* La18.18Si18.18O63.64 glass, substitutional Ce on the La site (CeLa): DFT-HSE06 (remark: this method failed its lab check; a learned potential made the glass; the carrier often lies away from the defect) standard deviation of the thermodynamic transition level ε(0/-1) with respect to the VBM, over sites 0.38 eV
* W25O75 glass, substitutional Co on the W site (CoW): DFT-HSE06 (remark: this method failed its lab check; a learned potential made the glass; often metastable) standard deviation of the thermodynamic transition level ε(-1/-2) with respect to the VBM, over sites 0.40 eV